- the aqueous cleavage of the Hf-N bond of HfF3-NHHf(OH)3 (a cluster model of the oxidised surface of a nitride of Hf) by HF2⁻, 3 further explicit waters, etchant at 1 mol/L, a path on which the metal first binds the new group: PBE0-D3(BJ)/SMD//B3LYP-D4 (remark: this method missed its lab check; the metal has fewer neighbors than in many solids, so may react far more easily than its film; the metal may hold too few waters; ωB97M-V's barriers on metals are below measured ones; forms with a further bridge, which can be much lower, were left out) effective activation Gibbs energy at 25 °C (maximum rise above the lowest preceding minimum, reactants included) 71.0 kJ/mol, decadic logarithm of the Eyring–Polanyi rate per bond in s⁻¹ at 25 °C with etchant at 1 mol dm⁻³ 0.3